Simulation summary

B-Ta2O5 (C2/c), at 9 GPa by HISS -> theoretical band gap 5.7 eV [expt.: Ta2O5 (phase not stated) at ambient pressure: band gap = 4.0 eV (approximate)]
monoclinic ThHf2O3I6 (No. 8) by HSE06+D3(BJ) -> theoretical band gap 1.9 eV
tetragonal intermetallic Li2Cu (No. 123), cell parameters taken from Ag2Cu by DFT-HSE06 -> theoretical band gap 0.0 eV
monoclinic ordered MgGe2Te1.5Se1.5 (No. 8) by DFT-HSE06 -> theoretical band gap 0.9 eV